crystal; space group; system; theory; remark; result
3C-SiC; F-43m; Mn on Si's site, 3C polytype, charge +1, spin 1, about Td symmetry, nucleus: C with 4 Si at 1.88 to 1.89 Å, 4.75 Å from the atom with the most spin, mean of 12 alike; r²SCAN on HSE06 geometries; may be spin-contaminated; Voronoi spin population of the atom -0.007 electrons
columbium carbide; Fm-3m, no. 225; Zn impurity, element-rich limits at μi = μi(pure element) or where a vacancy formation energy reaches zero, other compounds neglected; DFT (r2SCAN); "this method missed its lab check; this route is in doubt"; "equilibrium activation energy Q for diffusion via Nb vacancies in the Nb-rich limit, measured from its lowest-energy site 7.41 eV; equilibrium activation energy Q for diffusion via C vacancies in the Nb-rich limit, measured from its lowest-energy site 3.44 eV; equilibrium activation energy Q for diffusion via Nb vacancies in the C-rich limit, measured from its lowest-energy site 7.35 eV; equilibrium activation energy Q for diffusion via C vacancies in the C-rich limit, measured from its lowest-energy site 3.63 eV"
amorphous HfOF2; -; top Hf atom (originally bonded to 6 F) carrying 2 PMe3, in-plane supercell area: 1.39 nm2; r²SCAN+rVV10; "a state may be metastable; one site of one small amorphous model"; "atomic charge of Hf from Bader analysis 2.69 e; total ligand charge by Bader partitioning 0.42 e; outward movement of the Hf atom 0.25 Å; length of the shortest bond between Hf and a surface atom 2.07 Å; number of unbroken bonds between the Hf atom and the surface 5"
ordered Hf0.5Zr0.5O2; P21, no. 4; Br(O), ordered alloy structure, 2a position with a local environment of 2 Zr, 1 Hf and 1 O, site–neighbour distances averaging 2.21 Å; DD-RSH-CAM; "the carriers may be the host's own; a charge may not be stable; this method missed its lab check on levels"; full width at half maximum of the emission band at 300 K for hole capture at charge 0 0.60 eV
β-Si3N4(0001) with 6.0 NH2 and 6.0 NH per nm²; -; band of the Si-C stretch of CH2 bonded to C and Si (2 modes per cell) at the reacting site after the step N-H* + Si(nPr)Cl3 → N-Si(nPr)Cl2* + HCl, 1.5 nm² cell; DFT (PBEsol); "not checked against measurements; the product may have lower forms; rough, from few k-points"; integrated IR absorption intensity per cell, summed over both in-plane polarisations 150 km/mol
the reaction Cu(C2H5)* + H* → Cu* + C2H6* on Al/Cu-terminated θ-CuAl2(101); -; -; rev-vdW-DF2; -; "stretched Cu-C bond length in the TS geometry (bond breaking) 2.12 Å; dTS(C-H), forming bond 1.80 Å; absolute value of the transition-state imaginary frequency, frozen slab 727 cm^-1; transition-state net Bader charge of the adsorbate -0.84 e; E_ZPE(TS) − E_ZPE(IS) -0.03 eV"
WBr5 on Si-terminated tetragonal WSi2(112) with 3.2 N(CH3)2 nm⁻² preadsorbed; -; periodic surface cell of 1.24 square nanometres; r²SCAN+rVV10//rev-vdW-DF2; the same calculation in rev-vdW-DF2 missed its lab check on clean surfaces; "E_ads (negative if bound) -1.96 eV; adsorption energy difference from the bare surface (positive if weaker) 1.80 eV"
beta-Ga2O3(010) bearing 5.8 terminal OH/nm² and 5.8 bridging OH/nm²; -; etch step *Ga + *OH + HF(g) + HF(g) → *Ga-F + HF(g) + H2O(g) (HF turning OH into H2O, with a second HF as the proton's relay), lateral cell size: 1.37 nm²; r²SCAN+rVV10; the saddle covers only a later part of the step; "Ga-F distance at the transition state (a bond that the reaction forms) 3.15 Å; F-H distance at the transition state (a bond that the reaction forms) 1.51 Å; O-H distance at the transition state (a bond that the reaction forms) 1.03 Å; transition-state F-H bond length, shorter of the two bonds broken 0.97 Å; transition-state F-H bond length, longer of the two bonds broken 1.52 Å; scissile O–Ga bond length in the transition structure 2.03 Å"
HfO2; Pca21; interstitial O next to interstitial O, charge +1, spin 1/2, about C1 symmetry, nucleus: O with 1 O at 1.32 Å and 3 Hf at 2.15 to 2.80 Å, part of the defect, 1.32 Å from the atom with the most spin; PBEsol on HSE06 geometries; "this charge is never the stable one; the electron may be partly the host's own"; "a_iso(¹⁷O) -11.6 MHz; ¹⁷O anisotropic hfi parameter (A∥ − a)/2 -42.4 MHz; nuclear quadrupole coupling constant of ¹⁷O -14.5 MHz; Voronoi spin population of the atom 0.243 electrons"
O₂Ge-back-bonded Ge dangling bond near the GeO2/Ge(001) interface of model 2; -; 1.1 Å into the amorphous GeO2 from interface 1, total charge 0, reaction: Ge• + HCl → Ge-Cl + H; hybrid DFT (HSE06); "one path at one site in one model; may include a change elsewhere in the stack; not checked against measurements"; ΔE of reaction, isolated reactants to isolated products 1.29 eV
vapor-phase conversion of WH3Br2 and SiH4 into WH4Br and SiH3Br by exchange of ligands; -; -; ωB97X-D3(BJ); -; "interatomic distance R(W-H) of the newly created bond in the first product 1.68 Å; MBO of the newly formed W–H bond in product 1 0.95; Hirshfeld atomic charge of tungsten in product 1 0.39 e; d(Si–Br) of the new bond in the second product 2.21 Å; Si–Br Mayer bond order in the second product (new bond) 1.13; Hirshfeld partial charge q(Si) in the second product 0.31 e"
rutile (titanium(IV) oxide); -; Co(Ti), μ_tot(q = 0) = 1 μB, μ_tot(q = -1) = 2 μB, q = -1 in a metastable atomic configuration; hybrid DFT (HSE06); "the same atoms are lower as another defect; a lower electronic state was found; depends on the cell's size; the host also self-traps holes; such barriers missed their lab check, and real ones can be far lower"; "hole capture barrier Eb (classical, CCD, initial charge state q = -1) 0.03 eV; Marcus activation energy for hole capture by the defect in charge state -1 0.04 eV"
clean GaAs (111)A substrate with the (2×2) surface structure; -; "reaction AsH2C(CH3)3(g) → AsHC(CH3)3* + H* (dissociative adsorption; AsHC(CH3)3 goes to the Ga atom and H to the As atom) at two bonded surface atoms (bare Ga and bare As), 1.66 nm² simulation cell"; transition-state theory on ωB97M-V//r²SCAN+rVV10; r2SCAN+rVV10 missed its lab check on barriers; "log10 of the rate constant in s⁻¹ from the adsorbed state at 400 °C 2.5; log10 of the rate constant in s⁻¹ from the adsorbed state at 550 °C 4.4; log10 of the rate constant in s⁻¹ from the adsorbed state at 700 °C 5.7"
COOH adsorbed on a (111) iridium surface already carrying 1.2 ethylcyclopentadienyl ligands per square nanometer; -; periodic surface cell of 1.61 square nanometres; RPBE//rev-vdW-DF2; "the same calculation in rev-vdW-DF2 missed its lab check on clean surfaces; the clean surface's cell may differ in width"; adsorption energy difference from the bare surface (positive if weaker) 0.12 eV
reaction CH* → C* + H* on Al/Cu-terminated η2-CuAl(001) (axes b < c < a); -; -; harmonic transition-state theory on rev-vdW-DF2; this method missed its lab check on barriers; "log10 of the forward rate constant in s⁻¹ at 200 °C -5.7; log10 of the forward rate constant in s⁻¹ at 300 °C -2.4; log10 of the forward rate constant in s⁻¹ at 400 °C 0.0; log10 of the reverse rate coefficient in s⁻¹ per surface site at 300 °C, for unit coverages of the reacting species 3.8"
2H-molybdenum(IV) selenide; -; Rh(Mo), μi = μi(pure element) for every species; r²SCAN+rVV10 with HSE06 band edges; not checked against measurements; "defect formation energy at mid-gap 3.02 eV; thermodynamically stable charge state at EF = E_VBM + Eg/2 0.00 e"
Bi on W's site in amorphous W36Si14N50; -; mean over sites; DFT (r2SCAN); a learned potential made the glass; "net Bader charge of Bi 0.81 e; V_Bader(Bi) 20.2 Å³; μ(Bi) 0 μB; separation of the bismuth atom from its closest neighbor 2.29 Å"
Co; Fm-3m; adsorbed atomic O on the (111) surface, unreconstructed, with the B step (close-packed, with a triangular microfacet), on the vicinal (332) surface with terraces 11.3 Å wide, one O per 7.3 Å of step, with O at the step, in an fcc hollow, bonded to 2 Co of the step's edge and 1 Co of the terrace; RPBE on rescaled PBEsol geometries; -; O magnetic moment 0.2 μB
interstitial H in amorphous Ga-Sn oxide (Ga:Sn = 1:1); -; -; DD-PBE0; "a learned potential made the glass; not checked against measurements"; standard deviation across sites of the minimum activation energy for a single proton jump to another O, in the +1 charge state 0.27 eV
Ru(C2H5)Cp(CO)2 adsorbed on Ru(10-15) precovered with 1.8 (Cp) per nm²; -; 1.69 nm² cell; rev-vdW-DF2; this method missed its lab check on clean surfaces; E_ads (negative if bound) -3.13 eV
m-zirconium(IV) oxide; -; (Nb(Zr) + Ga(Zr)) complex, charge +1, spin 1/2, about C1 symmetry, nucleus: O with 3 Zr at 2.04 to 2.20 Å, 2.73 Å from the atom with the most spin; DD-PBE0 on HSE06 geometries; "a lower, rearranged state exists; the sign means little, as η is near 1"; nuclear quadrupole coupling constant of ¹⁷O 1.24 MHz
otherwise clean InAs(001)-β2(2×4); -; "reaction PH3(g) + Cl* → PH2* + HCl(g) (exchange with a surface group; the molecule's H atom bonds to the surface group's Cl atom, and the rest of the molecule stays on the surface) at a surface In atom at the trench's edge, a neighbouring As bears H, 2.96 nm² cell"; transition-state theory on RPBE//r²SCAN+rVV10; "not checked against measurements; the products lie above the transition state; the saddle may be that of another motion"; "log10 of the rate in s⁻¹ per unoccupied site for gas-phase reactant at 1 Torr crossing the barrier at 400 °C -5.4; log10 of the rate in s⁻¹ per unoccupied site for gas-phase reactant at 1 Torr crossing the barrier at 550 °C -3.8; log10 of the rate in s⁻¹ per unoccupied site for gas-phase reactant at 1 Torr crossing the barrier at 700 °C -2.7"
amorphous GaZnO_x (Ga/Zn = 5/1); -; "O atom (bonded to 1 Ga and 2 Zn; 3.99 Å from the defect) at interstitial H (charge +1; as a hydroxyl; nearest metals Ga at 2.4 Å, Ga at 2.5 Å, Ga at 2.5 Å, Zn at 3.0 Å and Ga at 3.1 Å)"; DFT (r2SCAN); "not checked against measurements; a learned potential made the glass; without the cell's charged background, about 0.2 eV higher per unit of positive charge; with the core hole its sign may differ"; "initial-state O 1s core-level binding energy shift relative to the O average in the defect-free film -0.25 eV; initial-state O 1s core-level shift (CLS) from the same atom's binding energy in the pristine structure 0.03 eV"
amorphous GaZnO_x (Ga/Zn = 2/1); -; "O atom (neighbours Ga at 1.83 Å (which has 4 O), Ga at 1.84 Å (4 O), Zn at 1.94 Å (4 O); 2.25 Å from the defect) at an O vacancy (charge 0; the missing O was bonded to 2 Ga and 1 Zn; nearest metals Ga at 1.4 Å, Ga at 1.7 Å, Zn at 2.3 Å, Ga at 3.1 Å and Ga at 3.1 Å), broadened by 1 eV, energy scale aligned to the experimental peak of ZnO"; r²SCAN with half a core hole; "such values missed their lab check; a learned potential made the glass"; "O K-edge absorption onset at a cross section of 0.25 Mb 532.74 eV; O K-edge absorption centroid position in the 528–548 eV window 539.36 eV; 1st peak energy in O K-XANES (of 2 peaks) 537.2 eV; O K-edge absorption peak energy (2nd of 2 peaks) 545.7 eV"
zinc-blende-type AlN alloyed with Be and Ge at cation fractions of 12.5% and 12.5%, respectively; -; zero pressure, one Al36Be6Ge6N48 SQS; HSE06 on r²SCAN+rVV10 geometries; not checked against measurements; ΔE relative to wurtzite 9.7 meV per formula unit
gaseous VCpF; -; name: (cyclopentadienyl)fluorovanadium; PBE0-D3(BJ)//ωB97X-D3(BJ); "not checked against measurements; a ground state's spin is unsure; the ion is at best metastable; a dipole-bound anion wouldn't show in this basis"; adiabatic electron affinity (AEA) -0.03 eV
dititanium nitride; P42/mnm, no. 136; interstitial bromine diffusion; PBEsol on rescaled r²SCAN geometries; "not checked against measurements; the small cell strains the saddle, raising its energy"; "3D migration energy barrier Em without zero-point correction 2.49 eV; activation energy for three-dimensional migration including r2SCAN zero-point energy 2.48 eV"
a-In–Ga–Zn–O with cation ratio In:Ga:Zn = 2:1:1; -; "In atom (bonded to 6 O; 3.93 Å from the defect) at an O vacancy (charge +2; the missing O was bonded to 2 In and 1 Ga; nearest metals In at 2.0 Å, In at 2.3 Å, Ga at 2.5 Å, In at 3.1 Å and In at 3.4 Å)"; DFT (r2SCAN); "not checked against measurements; a learned potential made the glass; includes a lasting rearrangement of the glass; without the cell's charged background, about 0.2 eV higher per unit of positive charge; with the core hole its sign may differ"; "initial-state In 1s core-level binding energy shift relative to the In average in the defect-free film 0.10 eV; initial-state In 1s core-level shift (CLS) from the same atom's binding energy in the pristine structure -0.12 eV"
amorphous Zr2Al2O7; -; one Ne atom, at one cell's bottleneck, in a ring of 4 Al, 1 Zr and 5 O atoms, centred 1.46 Å from the nearest atom of the undisturbed glass, closest contact Ne to O 2.18 Å; PBE0-D3(BJ) on r²SCAN+rVV10 geometries; "not checked against measurements; a learned potential made the glass; bonds of the glass change"; "permeation barrier (highest point on the lowest-barrier path through the glass, relative to the free gas) 2.72 eV; migration barrier from the lowest-energy site to the highest saddle point on the most favorable path through the glass 2.29 eV"
H-containing amorphous SiBCN (8 at.% H, simulated as Si28B24N54C8H10); -; reaction Si-C + CH3OH → Si-OCH3 + H-C of one molecule with one Si-C bond, one bond chosen as representative, 1.9 Å long, coordination 3 N + 1 C at the attacked Si and 2 B + 2 Si at the leaving C, angles to the bond at that C 99°, 107°, 119°; transition-state theory on r²SCAN+rVV10; "not checked against measurements; the glass is a bond-switching model; other bonds change too; this glass's gap and easiest reactions may be those of defects; the highest of 2 saddles; no tunnelling or back reaction"; "log10 of the reaction rate per bond in s⁻¹ at 400 °C, in equilibrium with the gas at 1 bar -42.9; log10 of the reaction rate per bond in s⁻¹ at 900 °C, in equilibrium with the gas at 1 bar -23.4"
H elimination from adsorbed CH4 to adsorbed CH3 on Si-terminated CoSi2(111) already carrying 5.4 CH3/nm²; -; periodic surface cell of 1.12 square nanometres; RPBE//rev-vdW-DF2; "not checked against measurements; the surface itself rearranges; the layer rearranges into a lower form than its reference"; energy change of the surface reaction, each species adsorbed on its own -0.33 eV
N_O with added H near the a-Al2O3/a-InGa3Zn2O8 interface; -; 6.3 Å into the a-InGa3Zn2O8 from interface 1; HISS; "one site in one model; includes a wider rearrangement of the stack; its depth differs with its charge; not checked against measurements"; binding energy of H relative to a free H atom (positive if bound), charge state +2 before and after binding 3.79 eV